First-principles data

Crystal & Space group & Theory & Result \\
\hline
Ho6WN6F6 & R-3, #148 & r²SCAN & bulk modulus B 98 GPa \\
yttrium iridium oxide (YIr2O6) & P-31m, #162 & r²SCAN & phonon mean free path at which the normalized cumulative κL reaches 0.5 (BTE with r2SCAN, T = 300 K) 33.0 nm; four-phonon contribution to the total scattering rate of heat-carrying phonons at 300 K (BTE, r2SCAN) 3.0 % \\